Computed values

Cu (copper) (Fm-3m), vacancy-assisted Si migration, on the Cu sublattice, in a pair with one Cu vacancy
functional: optB86b-vdW on r2SCAN geometries
remark: not checked against measurements
migration barrier in all three dimensions: 0.63 eV
E_saddle,max (solute hops) − E_min (solute–vacancy pair): 0.63 eV
binding energy of the solute–vacancy pair (positive values mean binding): 0.13 eV

W (Im-3m), H migration by the interstitial mechanism, path: the lowest for long-range travel
functional: DFT-PBEsol
migration barrier E_m: 0.21 eV

diffusion of the Al self-interstitial in bulk θ-CuAl2
functional: DFT (r2SCAN)
remark: this method missed its lab check; the defect's lowest form includes an antisite, and might come apart
migration activation energy: 0.89 eV

ZrAl (Cmcm), Al_Zr-V_Zr pair
functional: RPBE
remark: the same calculation in r2SCAN missed its lab check on diffusion in compounds; its lowest form is Al vacancy plus 2 × Al on Zr's site; a lower path may exist
migration barrier along b: 1.88 eV
Q_b (formation plus migration), stoichiometric composition at 300 °C: 5.48 eV
activated-state energy for defect transport in the b direction, measured from the unreconstructed structure: 1.78 eV

GaP (gallium phosphide), N diffusing interstitially, path: the lowest for long-range travel, charge -1
functional: DFT (r2SCAN)
remark: not checked against measurements
migration barrier E_m: 1.91 eV
volume of migration, defined as +∂E_m/∂p: 0.6 Å³
lowest slope of migration energy vs. tensile biaxial strain in the (001) plane among hop orientations: -24 meV/%
maximum ∂E_m/∂ε_biax over orientations, (001) plane, tensile strain positive: 37 meV/%
minimum strain derivative of the migration barrier over orientations, uniaxial stress along [110] (tensile strain positive): -21 meV/%
largest (most positive) strain coefficient of the migration energy among orientations, under uniaxial tension along [110]: 58 meV/%

fluorite-type CoSi2 (Fm-3m), W migration by the vacancy mechanism, path: the lowest for long-range travel, on Co's site, paired with a vacancy of Co
functional: DFT (r2SCAN)
remark: not checked against measurements
migration barrier E_m: 2.64 eV
volume of migration, defined as +∂E_m/∂p: 5.9 Å³
lowest slope of migration energy vs. tensile biaxial strain in the (001) plane among hop orientations: -188 meV/%
maximum ∂E_m/∂ε_biax over orientations, (001) plane, tensile strain positive: 108 meV/%
minimum strain derivative of the migration barrier over orientations, uniaxial stress along [100] (tensile strain positive): -121 meV/%
largest (most positive) strain coefficient of the migration energy among orientations, under uniaxial tension along [100]: 63 meV/%

diffusion of the Al self-interstitial in bulk CsCl-type RhAl
functional: DFT (r2SCAN)
remark: not checked against measurements
migration activation energy: 0.19 eV

GaAs (gallium arsenide), Li diffusing interstitially, path: the lowest for long-range travel, charge +1
functional: DFT (r2SCAN)
migration barrier E_m: 0.52 eV

atomic silicon adsorbed on the Si-terminated (110) surface of TiSi2 in the C49 structure, topmost atoms moved to the most favorable positions found, as-cut periodicity retained
functional: DFT-PBEsol
remark: the same calculation in r2SCAN missed its lab check on pure metals' adatoms; its lowest form is 2 × Si vacancy plus 3 × Si adatom; a lower form of the defect may exist; uses lower magnetic states in which it wasn't relaxed; another, rearranged cut of this plane is lower; this form of the face wouldn't be stable in equilibrium
diffusion barrier E_m along [001]: 1.09 eV
transition-state energy relative to the unreconstructed defect for migration along [001]: 0.34 eV

W2N (ditungsten nitride) (I4_1/amd), W vacancy diffusion, diffusion of the material's own atoms
functional: optB86b-vdW on r2SCAN geometries
remark: not checked against measurements; may be off by 1 eV or more, as the host rearranges round the W vacancy; the host's order may not be its lowest; two searches gave different forms of the vacancy; activation energies built on it missed their lab check
migration barrier in all three dimensions: 5.35 eV

diffusion of the pair of substitutional As and a vacancy on Si sites along the Σ5 (210)[001] symmetric tilt grain boundary in diamond-cubic Si, charge state of the defect: 0
functional: DFT (r2SCAN)
remark: not checked against measurements
diffusion barrier along [001]: 1.97 eV
diffusion barrier along [1-20]: 1.97 eV
lowest activation energy for migration along the boundary minus that in the bulk: 0.83 eV
migration barrier in the easiest direction minus the bulk's, plus the segregation energy: -0.36 eV

Si_ad on Si/Ti-terminated TiSi(010) (FeB type), bulk-terminated surface
functional: DFT (r2SCAN)
remark: this method missed its lab check on pure metals' adatoms; this ideal face wouldn't be stable in equilibrium
diffusion barrier E_m along [001]: 1.87 eV
migration energy E_m for motion across [001]: 0.63 eV

Ti2N (dititanium nitride) (P4_2/mnm), Al diffusing interstitially
functional: PBEsol on r2SCAN geometries
remark: not checked against measurements
diffusion barrier along [001]: 0.09 eV
migration barrier in all three dimensions: 2.45 eV
highest saddle-point energy along the Al diffusion path relative to bulk Al: 4.61 eV

Nb4N3 (I4/mmm), Ru migration by the interstitial mechanism
functional: RPBE on r2SCAN geometries
remark: not checked against measurements
migration barrier in all three dimensions: 3.04 eV
highest saddle-point energy along the Ru diffusion path relative to bulk Ru: 8.12 eV

bixbyite indium(III) oxide (Ia-3), Mn diffusing interstitially, path: the lowest for long-range travel, charge +2
functional: DFT-PBEsol
remark: not checked against measurements
migration barrier E_m: 0.48 eV
volume of migration, defined as +∂E_m/∂p: 5.8 Å³

NiSi (nickel monosilicide) (Pnma), Ni_Si-V_Si pair
functional: DFT-PBEsol
remark: the same calculation in r2SCAN missed its lab check on diffusion in compounds; its lowest form is Ni vacancy plus 2 × Ni on Si's site
migration barrier along b: 0.78 eV
Q_b (formation plus migration), stoichiometric composition at 300 °C: 4.08 eV
activated-state energy for defect transport in the b direction, measured from the unreconstructed structure: 0.64 eV

V2N (divanadium nitride) (P-31m), vacancy-assisted Ru migration, substituting for V, as a complex with a vacant V site
functional: RPBE on r2SCAN geometries
remark: not checked against measurements; a lower path may be missing; activation energies built on it missed their lab check
barrier to migration parallel to the (001) plane: 2.54 eV
upper bound on the 3D migration barrier: 3.27 eV
E_saddle,max (solute hops) − E_min (solute–vacancy pair): 2.52 eV

TaC (tantalum carbide) (Fm-3m), vacancy-assisted Ag migration, on the Ta sublattice, in a pair with one Ta vacancy
functional: DFT (r2SCAN)
remark: not checked against measurements; activation energies built on it missed their lab check
migration barrier in all three dimensions: 4.60 eV
E_saddle,max (solute hops) − E_min (solute–vacancy pair): 0.67 eV

AuAl (P2_1/m), Au monovacancy (V_Au), angle between the a and c axes of 92°
functional: DFT (r2SCAN)
remark: this method missed its lab check on diffusion in compounds; a lower path may exist; the path runs obliquely to this direction
hopping barrier across (100): 1.33 eV
E_a for diffusion across (100) (formation + migration), stoichiometric crystal at 300 °C: 2.08 eV
hopping barrier across (001): 1.33 eV
E_a for diffusion across (001) (formation + migration), stoichiometric crystal at 300 °C: 2.08 eV

W2C (P-31m), Ni migration by the interstitial mechanism
functional: PBEsol on r2SCAN geometries
remark: not checked against measurements
barrier to migration parallel to the (001) plane: 2.25 eV
migration barrier in all three dimensions: 2.56 eV
highest saddle-point energy along the Ni diffusion path relative to bulk Ni: 4.53 eV

Cu adatom on CuAl(100) (C2/m, Al/Cu-terminated), ideally cleaved surface, lowest-energy termination, cell angle β = 125°
functional: DFT (r2SCAN)
remark: this method missed its lab check on pure metals' adatoms; a lower path may exist; a lower form of the defect may exist; this ideal face wouldn't be stable in equilibrium
migration energy E_m for motion across [0-10]: 1.23 eV
E_a of diffusion ⊥ [0-10], formation energy included, stoichiometric crystal at 300 °C: 2.07 eV

baddeleyite-type hafnia, Ag diffusing interstitially, path: the lowest for long-range travel within one plane, charge +2
functional: hybrid DFT (HSE06)
remark: not checked against measurements
migration barrier E_m: 2.88 eV

NiAl (nickel monoaluminide) (Pm-3m), vacancy-assisted In migration, on the Al sublattice, in a pair with one Al vacancy
functional: PBEsol on r2SCAN geometries
remark: not checked against measurements; an upper bound; activation energies built on it missed their lab check
migration barrier in all three dimensions: 2.18 eV
E_saddle,max (solute hops) − E_min (solute–vacancy pair): 1.69 eV

diffusion of the Al vacancy in bulk Al3Sc
functional: RPBE+D4
remark: the same calculation in r2SCAN missed its lab check
migration activation energy: 1.01 eV

the Si adatom on Si/Ta-terminated C40 TaSi2(11-20), ideal cut, lowest-energy termination
functional: DFT-PBEsol
remark: the same calculation in r2SCAN missed its lab check on pure metals' adatoms; this ideal face wouldn't be stable in equilibrium
diffusion barrier E_m along [001]: 1.45 eV
migration energy E_m for motion across [001]: 1.27 eV

Ir self-interstitial diffusion along the Σ3 (112)[1-10] symmetric tilt GB in CsCl-type IrAl
functional: DFT-PBEsol
remark: not checked against measurements
diffusion barrier along [1-10]: 1.02 eV
diffusion barrier along [11-1]: 1.37 eV
lowest activation energy for migration along the boundary minus that in the bulk: 0.41 eV
migration barrier in the easiest direction minus the bulk's, plus the segregation energy: -2.29 eV

LaSi2 (lanthanum disilicide) (I4_1/amd), La_Si-V_Si pair
functional: DFT-PBEsol
remark: the same calculation in r2SCAN missed its lab check on diffusion in compounds
activation energy for migration within the ab plane: 2.66 eV
Q⊥c (formation plus migration), stoichiometric crystal at 300 °C: 7.24 eV
activation energy for basal migration, measured from the lowest-lying metastable configuration on the path: 1.80 eV
migration energy E_m (∥ c): 2.66 eV
activation energy for diffusion along c (formation + migration), stoichiometric crystal at 300 °C: 7.24 eV
migration barrier along the c axis relative to the lowest metastable state on the path: 1.80 eV

Ru adatom on Ru2Al3(112) (Os2Al3-type, Al/Ru-terminated), most stable bulk-truncated termination
functional: RPBE
remark: the same calculation in r2SCAN missed its lab check on pure metals' adatoms; uses lower magnetic states in which it wasn't relaxed; this ideal face wouldn't be stable in equilibrium
diffusion barrier E_m along [-110]: 1.23 eV
E_f + E_m, diffusion ∥ [-110], stoichiometric, 300 °C: 2.19 eV

the Al adatom on Lu-terminated C15 Al2Lu(100), ideal cut, lowest-energy termination
functional: RPBE
remark: the same calculation in r2SCAN missed its lab check on pure metals' adatoms; this ideal face wouldn't be stable in equilibrium
hopping barrier in the slower of two perpendicular in-plane directions: 0.90 eV
migration energy along the faster of two perpendicular surface directions: 0.80 eV

Ta2N (ditantalum nitride) (P-31m), Si diffusing interstitially
functional: PBEsol on r2SCAN geometries
remark: not checked against measurements
barrier to migration parallel to the (001) plane: 2.08 eV
migration barrier in all three dimensions: 3.03 eV
highest saddle-point energy along the Si diffusion path relative to bulk Si: 6.32 eV
ΔE (true interstitial − most stable form, on a host atom's site): 0.31 eV
direct interstitial hopping barrier (no intermediate substitutional configuration): 1.77 eV

ZrN (Fm-3m), Pt migration by the interstitial mechanism
functional: PBEsol on r2SCAN geometries
remark: not checked against measurements
migration barrier in all three dimensions: 1.74 eV
highest saddle-point energy along the Pt diffusion path relative to bulk Pt: 10.27 eV
ΔE (true interstitial − most stable form, on a host atom's site): 1.24 eV
direct interstitial hopping barrier (no intermediate substitutional configuration): 0.50 eV

Al8Mo3 (C2/m), Al self-interstitial (Al_i), angle between the a and c axes of 101°
functional: DFT-PBEsol
remark: the same calculation in r2SCAN missed its lab check on diffusion in compounds; the path runs obliquely to this direction
migration energy E_m (∥ c): 1.26 eV
activation energy for diffusion along c (formation + migration), stoichiometric crystal at 300 °C: 5.07 eV